- hydroxylated m-HfO₂(-111) with terminal and bridging OH coverages of 2.3 and 2.3 nm⁻², surface Hf atom (bonded to 6 O, and to F of the adsorbate; 1.9 Å below the adsorbate-free surface's top heavy atom; one of 2 alike) beside intact adsorbed octafluorocyclobutane, θ = 0.76 nm⁻²: PBEsol ΔSCF on r²SCAN+rVV10 geometries (remark: its lab check passed, but had no case like this; less sure for a transition metal in a compound) Hf 4f7/2 core-level shift with respect to the substrate line 0.19 eV